Simulation summary

According to r²SCAN, PtIn₆Ga₂O₈ (space group Fm3̄m) has a temperature derivative of the conduction band minimum energy at 300 K without thermal expansion of -0.09 meV/K, a fixed-lattice zero-point renormalisation of the conduction band edge of -57 meV and a CB edge energy shift ΔEc at 300 K excluding lattice expansion of -70 meV.

At the r²SCAN level, In₄AsP₃ (space group P4̄3m) shows a temperature coefficient of the valence band edge at 300 K (fixed lattice) of 0.12 meV/K, a VBM ZPR (fixed lattice) of 22 meV and a VB edge energy shift ΔEv at 300 K excluding lattice expansion of 48 meV.

At the r²SCAN level, Al7BN8 (space group Cm) shows a temperature coefficient of the valence band edge at 300 K (fixed lattice) of 0.18 meV/K, a VBM ZPR (fixed lattice) of 226 meV and a VB edge energy shift ΔEv at 300 K excluding lattice expansion of 249 meV.

At the r²SCAN level, Mg₃HgS₄ (space group Pmn2₁) shows a temperature coefficient of the valence band edge at 300 K (fixed lattice) of 0.40 meV/K, a VBM ZPR (fixed lattice) of 108 meV and a VB edge energy shift ΔEv at 300 K excluding lattice expansion of 189 meV.

According to r²SCAN, Ag₂CdSnS₄ (space group Pmn2₁) has a temperature derivative of the conduction band minimum energy at 300 K without thermal expansion of -0.11 meV/K, a fixed-lattice zero-point renormalisation of the conduction band edge of -33 meV and a CB edge energy shift ΔEc at 300 K excluding lattice expansion of -54 meV.

According to r²SCAN, Sr₂SnS₄ (space group Ama2) has a temperature coefficient of the valence band edge at 300 K (fixed lattice) of 0.54 meV/K, a VBM ZPR (fixed lattice) of 111 meV and a VB edge energy shift ΔEv at 300 K excluding lattice expansion of 227 meV.

According to r²SCAN, ZrTiO4 (space group P2/c) has a temperature derivative of the conduction band minimum energy at 300 K without thermal expansion of -0.19 meV/K, a fixed-lattice zero-point renormalisation of the conduction band edge of -250 meV and a CB edge energy shift ΔEc at 300 K excluding lattice expansion of -272 meV.

At the r²SCAN level, HgBeSe₂ (space group Pna2₁) shows a temperature derivative of the conduction band minimum energy at 300 K without thermal expansion of -0.09 meV/K, a fixed-lattice zero-point renormalisation of the conduction band edge of -27 meV and a CB edge energy shift ΔEc at 300 K excluding lattice expansion of -44 meV.